First-principles data

| Crystal | Symmetry | Case | Functional | Remark | Result |
|---|---|---|---|---|---|
| Suzuki phase Na$_{6}$CdCl$_{8}$ | - | cadmium interstitial (Cd$_{i}$), at the chemical potential limit most favorable to the defect | r²SCAN with HSE06 band edges | further charges may be stable | formation energy with Fermi level in mid gap 0.26 eV |
| Dy$_{2}$Co(SO$_{4}$)$_{2}$(TeO$_{3}$)$_{2}$ (010) | No. 2 | O termination above O and OTe | r²SCAN+U | 4f levels left out | calculated gap at face 3.67 eV |
| YSc2Zn | Immm | (112) surface, ending in Sc over YZn | r²SCAN | - | tensile surface stress averaged over directions 0.7 N/m |
| chalcopyrite magnesium silicon diphosphide | - | phosphorus monovacancy (VP) | DD-RSH-CAM | - | transition level above valence band (+3/+2) 0.47 eV; transition level below conduction band (+3/+2) 1.71 eV; transition level above valence band (+2/+1) 0.49 eV; transition level below conduction band (+2/+1) 1.69 eV; transition level above valence band (+1/0) 1.24 eV; transition level below conduction band (+1/0) 0.94 eV |
| stannite-type CuZn$_{2}$InSe$_{4}$ (101) | - | a half layer of Cu termination above Se | r²SCAN | - | tensile surface stress averaged over directions -0.1 N/m |
| Mg$_{0.35}$Zn$_{0.65}$WO$_{4}$ | No. 13 | random alloy | r²SCAN | - | volume 11 Å³/atom |
| Ta$_{2}$NbW$_{3}$Mo$_{6}$ (001) | No. 71 | TaWMo$_{2}$ termination above NbWMo$_{2}$ | r²SCAN | - | work function 4.6 eV |
| CdZnTe2 | P-4m2 | interstitial Cd, in the growth that favours it most | r²SCAN+rVV10 with HSE06 band edges | further charges may be stable | formation energy with Fermi level in mid gap 1.75 eV |